* tetragonal NaPoSe2(101) surface [I41/amd, No. 141], 10.7 Å thick: HSE06 E_vac − E_F 4.00 eV
* LaZn2In, film, in (001) orientation,, roughly 8 angstroms thick, using the ordered phase's crystallographic axes, outermost indium atoms replaced by cadmium: HSE06 computed energy band gap 0.00 eV
* 1T-chromium ditelluride, 2D slab, 1 ML: LDA electronic density of states near the Fermi level (within about 0.2 eV) 0.764 states/eV per atom, spin polarization near the Fermi level 74.34 %, highest spin magnetic moment among all atomic sites 2.423 Bohr magnetons
* Ti5Se4 [I4/m], Bi substituting for Ti (7-fold site), 6.67% Bi: HISS electronic density of states near the Fermi level (within about 0.4 eV) 0.383 states/eV per atom
* rhombohedral Ta12Cr(10-11) surface [R-3m, No. 166], 13.8 Å thick: HSE06 computed energy band gap 0.00 eV
* Sc2ZrPd [P4/mmm], (110) surface, 9.3 Å film: r2SCAN+SOC surface formation energy 1.31 J m⁻²
* Ni2In3 [P-3m1], Ti substituting for Ni, 1 in 12: r2SCAN+rVV10 electronic density of states near the Fermi level (within about 0.4 eV) 0.395 states/eV per atom
* HfZrTaS6 [P312], sheet, 2 layers: r2SCAN+SOC E_vac − E_F 5.29 eV